BEEF-vdW on rev-vdW-DF2 geometries run on adsorbate-free W2N(001) (tetragonal, β-Mo2N prototype), ordered monolayer of the thiol C12H26S (R-SH → RS* + ½ H2, R = dodecyl), areal density 3.64 nm⁻², 2-molecule supercell (remark: not checked against measurements) finished: work function of the bare surface = 4.18 eV
harmonic transition-state theory on rev-vdW-DF2 run on surface step MoF6* + H* → MoF5* + HF* on the Si-terminated Mo3Si(110) surface carrying 14.8 preadsorbed H per nm², supercell area of 1.35 nm² (remark: this method missed its lab check on clean surfaces' barriers; the layer rearranges into a higher form than its reference, and a lower one may exist; may be too fast, as any rise to the separated fragments isn't counted) finished: log10 of the forward rate coefficient in s⁻¹ per surface site at 200 °C, for unit coverages of the reactants = -6.1, log10 of the forward rate coefficient in s⁻¹ per surface site at 300 °C, for unit coverages of the reactants = -2.8, log10 of the forward rate coefficient in s⁻¹ per surface site at 400 °C, for unit coverages of the reactants = -0.5
r2SCAN meta-GGA run on MgZnO2, Pmc2₁ phase, with 6.25% of Zn replaced by Si (1.3 × 10^21 cm^-3), ordered alloy, periodic dopants in charge state q = 0, undoped lattice parameters from r2SCAN, w/o SOC (remark: not checked against measurements) finished: host-core-aligned shift of the valence band maximum (VBM) with doping = -0.023 eV, spectral weight retained by the valence band edge = 84 %, Si character at the top of the valence band = 0.0 %, CBM energy of the doped crystal relative to the pristine CBM, after alignment at the host cores = -0.146 eV, Bloch character retained by the conduction band edge = 98 %, Si contribution to the conduction band minimum = 1.2 %
r2SCAN meta-GGA run on amorphous In-Zn mixed oxide with a molar In-to-Zn ratio of 2:1, O atom (bonded to 3 In and 1 Zn; 2.34 Å from the defect) at an O vacancy (charge 0; the missing O was bonded to 3 In and 1 Zn; nearest metals Zn at 1.8 Å, In at 1.8 Å, In at 2.5 Å, In at 2.7 Å and Zn at 3.8 Å) (remark: not checked against measurements; a learned potential made the glass; with the core hole its sign may differ) finished: initial-state contribution to the O 1s binding energy shift from the average over O atoms in the defect-free film = 0.41 eV, O 1s binding energy shift in the initial-state approximation, relative to the same atom without the defect = 0.07 eV
r2SCAN on HSE06 geometries run on polar orthorhombic hafnium dioxide (No. 29), defect pair of a substitutional Y impurity at the Hf site and an interstitial H atom, charge -1, spin 1/2, about C1 symmetry, nucleus: O with 1 H at 1.53 Å, 2 Hf at 2.07 to 2.14 Å and 1 Y at 2.19 Å, 1.53 Å from the atom with the most spin (remark: this charge is never the stable one; the electron may be partly the host's own; in a test radical the isotropic part was over 25% off the all-electron value) finished: Fermi contact hyperfine coupling a_iso of ¹⁷O = -138 MHz, uniaxial hyperfine constant b of the oxygen-17 nucleus (A∥ = a + 2b) = -43.6 MHz
LAK on r2SCAN geometries run on amorphous mixed oxide of indium, gallium and zinc in the atomic proportions 1:4:1, Ga atom (bonded to 5 O; 3.48 Å from the defect) at interstitial H (charge +1; as a hydroxyl; nearest metals Ga at 2.3 Å, Ga at 2.4 Å, Ga at 2.7 Å, Ga at 3.0 Å and Ga at 3.0 Å) (remark: such values missed their lab check; a learned potential made the glass) finished: ⁷¹Ga quadrupole coupling C_Q (eQV_zz/h) = -10.7 MHz
HSE06 hybrid DFT run on 2H-aluminium nitride, defect pair of a substitutional C impurity at the N site and a substitutional Mg impurity at the Al site, charge 0, spin 1, about Cs symmetry, nucleus: N with 4 Al at 1.88 to 1.90 Å, 2.97 Å from the atom with the most spin, mean of 2 alike (remark: the ground state is unsure) finished: ¹⁴N A-tensor eigenvalue of smallest magnitude = 1.51 MHz, ¹⁴N HFC principal value A_ii (second largest in magnitude) = 1.56 MHz, ¹⁴N hyperfine A-tensor eigenvalue with the largest absolute value = 7.03 MHz, core spin-polarisation contribution to the ¹⁴N Fermi contact term = -1.67 MHz
LAK on r2SCAN geometries run on Zn2SnO4 (P4122) with Ga at 3.1×10²¹ cm⁻³ on 12.5% of Zn sites, neutral impurity under periodic boundary conditions, site surrounded by 6 O, site-symmetry group 2, cell held at the undoped r2SCAN lattice, without spin-orbit coupling (remark: not checked against measurements; another form is close in energy, and other methods may prefer it) finished: zone-folding-corrected Fermi velocity ratio v_F(doped)/v_F(undoped band) = 0.99, spectral weight of the unfolded band at the Fermi surface = 98 %, relative Ga weight in the band's Fermi-surface states = 3.3 %, projected weight of the undoped band on the atom to be replaced, at the Fermi surface = 2.0 %
r2SCAN+rVV10//rev-vdW-DF2 run on reaction Ni(CH2CHCH2)(Cp)* → Ni(CH2CHCH2)* + (Cp)* on Ni/Si-terminated NiSi(111) precovered with 2.6 N(CH3)2 per nm², supercell area of 1.16 nm² (remark: the same calculation in rev-vdW-DF2 missed its lab check on clean surfaces' barriers; the barrier may be too high, as the path starts above the reactants' lowest state; the layer rearranges into a higher form than its reference, and a lower one may exist; any barrier to entering the layer is left out) finished: E_TS − E(gas-phase reactant) = -0.56 eV
GGA-PBEsol run on Co_6 on Si(111):CH3, one CH3 per outermost Si atom, without surface reaction (remark: the same calculation in r2SCAN+rVV10 missed its lab check; may include a change of the surface itself; an atom lies within the surface; the lowest form lies wholly beneath the top layer; a larger cell may hold a lower, longer shape; the flat form isn't level) finished: relative energy of the upright or heaped isomer with respect to the flat-lying isomer = -0.49 eV
r2SCAN+rVV10 run on single Co adatom on Mo(110) with Ag in a quarter of its top layer (remark: functionals disagree on its spin; the added element's arrangement is assumed) finished: place-exchange energy with a surface atom = -0.994 eV
r2SCAN ΔSCF on r2SCAN+rVV10 geometries run on amorphous Ta2O5 with 4.7 OH per nm², N atom (in C12H29N3Ta; bonded to C and Ta) of the adsorbed product of the step O-H* + Ta(NtBu)(NEt2)3 → O-Ta(NtBu)(NEt2)2* + HNEt2, coverage 0.79 per nm² (remark: its lab check passed, but had no case like this; one small patch, and a learned potential made the glass; the surface is metastable, as it has a lower form; the product may have lower forms) finished: N 1s core ionization energy (relative to the vacuum level of the surface with no adsorbate, calibrated using one experimental peak) = 400.43 eV
r2SCAN meta-GGA run on wurtzite zinc monoxide, defect pair of a substitutional Ag impurity at the Zn site and a vacancy on the Zn sublattice, total magnetization (μB): 1 for q = 0, 0 for q = -1 (remark: depends on the cell's size; such values missed their lab check) finished: reorganization energy in charge state 0, from the optimized geometry of charge state -1 = 0.23 eV, dimensionless Huang–Rhys coupling constant S for the defect relaxing in charge state 0 from its charge -1 geometry = 4.2, ħω_eff, charge state q = 0, along the 0/-1 configuration coordinate = 14 meV, reorganization energy in charge state -1, from the optimized geometry of charge state 0 = 0.24 eV, dimensionless Huang–Rhys coupling constant S for the defect relaxing in charge state -1 from its charge 0 geometry = 4.7, ħω_eff, charge state q = -1, along the 0/-1 configuration coordinate = 19 meV
r2SCAN+rVV10 on rev-vdW-DF2 geometries run on hydroxylated rutile SnO2(110), with 4.7 terminal OH and 4.7 bridging OH per nm², ordered monolayer of the silanetriol C12H28O3Si (O-H* + R-Si(OH)3 → O-Si(OH)2R* + H2O, R = dodecyl), 3.11 molecules per nm², 2 per cell (remark: not checked against measurements; sensitive to the slab's thickness; the silanes aren't cross-linked) finished: SAM formation energy per molecule vs the unfunctionalized surface and gas-phase precursor (negative if exothermic) = -1.47 eV
harmonic transition-state theory on optB88-vdW//rev-vdW-DF2 run on reaction Mo((CH3)3CNH)((CH3)3CN)N* + H* → Mo((CH3)3CN)N* + (CH3)3CNH2* on Mo/N-terminated β-Mo2N(001) (remark: the same calculation in rev-vdW-DF2 missed its lab check on barriers; the barrier may be far too high, as the path may not begin at the reactant's lowest pose; only an estimate, as no saddle converged) finished: log10 of the forward rate coefficient in s⁻¹ per surface site at 200 °C, for unit coverages of the reactants = -5.6, log10 of the forward rate coefficient in s⁻¹ per surface site at 300 °C, for unit coverages of the reactants = -2.1, log10 of the forward rate coefficient in s⁻¹ per surface site at 400 °C, for unit coverages of the reactants = 0.4
r2SCAN meta-GGA run on Ga2O3 in the amorphous state, Ga atom (bonded to 5 O; to 4 O without the defect; 2.87 Å from the defect) at an O vacancy holding two H (charge +2; as one H on metal and a hydroxyl; the missing O was bonded to 3 Ga; nearest metals Ga at 1.8 Å, Ga at 1.8 Å, Ga at 2.3 Å, Ga at 2.9 Å and Ga at 3.3 Å) (remark: such values missed their lab check; a learned potential made the glass) finished: ⁷¹Ga quadrupole coupling C_Q (eQV_zz/h) = 10.1 MHz, η_Q = 0.43